{"compound": "wurtzite BeO", "system": "nitrogen substituting for oxygen", "method": "DFT-HSE06", "luminescence band width at 300 K for capture of an electron by the defect with charge 0 [eV]": 1.02}
{"compound": "Pr5Si2O8(SeO3)3F", "space_group": "P-1", "system": "nitrogen substituting for oxygen, lattice site 2i, frac. coords [0.36, 0.67, 0.09]", "method": "r2SCAN with HSE06 band edges", "luminescence band width at 300 K for capture of an electron by the defect with charge 0 [eV]": 0.59}
{"compound": "PtS2", "space_group": "R-3m", "system": "arsenic substituting for sulfur", "method": "r2SCAN+rVV10 with HSE06 band edges", "remark": "further charges may be stable", "luminescence band width at 300 K for capture of an electron by the defect with charge 0 [eV]": 0.18}
{"compound": "CuNbO3", "space_group": "C2/m", "system": "oxygen self-interstitial", "method": "r2SCAN with HSE06 band edges", "remark": "further charges may be stable", "luminescence band width at 300 K for capture of an electron by the defect with charge -1 [eV]": 0.44}
{"compound": "dolomite-type CaSn(BO3)2", "system": "vacant oxygen site", "method": "r2SCAN with HSE06 band edges", "remark": "further charges may be stable", "emission FWHM at 300 K for hole capture in charge state 0 [eV]": 0.89}
{"compound": "YAG (Y3Al5O12)", "space_group": "Ia-3d", "system": "N on O's site", "method": "DFT-HSE06", "luminescence band width at 300 K for capture of an electron by the defect with charge 0 [eV]": 0.74}
{"compound": "AlSnSbO6", "space_group": "P-31c", "system": "vacant aluminum site", "method": "r2SCAN with HSE06 band edges", "remark": "further charges may be stable", "luminescence band width at 300 K for capture of an electron by the defect with charge 0 [eV]": 0.50}
{"compound": "Sr3Al2As4", "space_group": "C2/c", "system": "vacant arsenic site, at (0.16, 0.08, 0.57), Wyckoff 8f", "method": "r2SCAN+rVV10 with HSE06 band edges", "remark": "further charges may be stable", "emission FWHM at 300 K for hole capture in charge state 0 [eV]": 0.33}
{"compound": "anti-bixbyite Mg3P2", "system": "silicon substituting for phosphorus, on the 8a site, fractional coordinates 0, 0, 0", "method": "r2SCAN with HSE06 band edges", "luminescence band width at 300 K for capture of an electron by the defect with charge 0 [eV]": 0.35}
{"compound": "Al4SnO7", "space_group": "Pmn2_1", "system": "aluminum-on-tin antisite defect", "method": "r2SCAN with HSE06 band edges", "emission FWHM at 300 K for hole capture in charge state -1 [eV]": 0.68}
{"compound": "Ca2HfO4", "space_group": "Pbam", "system": "lithium substituting for calcium", "method": "r2SCAN with HSE06 band edges", "luminescence band width at 300 K for capture of an electron by the defect with charge 0 [eV]": 0.67}
{"compound": "Li3BS3", "space_group": "Pnma", "system": "beryllium substituting for boron", "method": "r2SCAN with HSE06 band edges", "luminescence band width at 300 K for capture of an electron by the defect with charge 0 [eV]": 0.61}